Simulation summary

- In2SnTe in I-42d, neutral Sn-on-Te antisite, 32-atom cell: HSE06 calculated gap between filled and empty levels 0.000 eV
- RbIn4I5, (100)-oriented film, about 11 Å thick ({310} on the underlying cubic axes): r²SCAN electron affinity 2.51 eV
- Ge3O4 in Pbam, (010) facet, 8.4 Å film: HSE06 surface energy 0.30 J/m²
- Ge2Si5C5 in P3m1, neutral Si interstitial, 48-atom cell, from the pure elements: PET-OMAD-S (machine-learned potential) formation energy 1.75 eV
- Y2CuGa, (110)-oriented film, about 7 Å thick, with In for the outermost Ga: rev-vdW-DF2 work function 4.04 eV
- Sr2TiPtO6 in I4/m, platinum-site gallium, 1 in 4: HSE06 (remark: doubtful: it includes the strain energy of another functional's geometry) substitution energy -2.30 eV
- W4S6TeSe in Pm: PET-MAD-S 1.6+D3(BJ) (machine-learned potential) volume 19.1 Å³ per atom
- YScCS in P6_3mc: PET-OMat-S (machine-learned potential) lowest optical phonon at the zone centre (negative if imaginary) 74.70 cm⁻¹
- ZrCr3Mo3P4 in P-6m2: SevenNet-l3i5 (machine-learned potential) elastic constant C44 86.68 GPa, highest zone-centre vibration of the computed cell 404.9 cm⁻¹, energy of mixing from ZrCr6P4 and ZrMo6P4 in the P-6m2 structure 31.43 meV/atom, Poisson's ratio (Hill average) 0.362, longitudinal speed of sound in a polycrystal 6.437 km/s, transverse speed of sound in a polycrystal 2.989 km/s
- HfTiC2 in P4/nmm, neutral carbon interstitial, 32-atom cell: OFR2 density of states within about 0.4 eV of the Fermi level 0.190 states/eV per atom
- La5Rh2Ge in Fmmm, As substituting for Ge, 1 in 4: GGA-PBEsol substitution energy -0.91 eV
- NaCaIrH6 in F-43m, neutral Ir-on-Na antisite, 72-atom cell: r2SCANh calculated widest gap near the Fermi level 2.220 eV, calculated gap between filled and empty levels 2.220 eV, net spin moment of the cell 2 μB, largest spin moment on one atom 0.846 μB
- Ca2Ir3ZnGa4 in P-4m2, neutral interstitial carbon, 30-atom cell: GGA-PBEsol largest shift of a host atom 0.436 Å
- NaAuO2 in Cmcm: HSE06 calculated widest gap near the Fermi level 2.783 eV, calculated gap between filled and empty levels 2.783 eV
- SrCaZn2Si2 in P-3m1, (11-20) facet, 6.3 Å film: r²SCAN surface energy 1.21 J/m²
- WTiSn2S8 in C2/m: r2SCAN+SOC density of states within about 0.4 eV of the Fermi level 0.386 states/eV per atom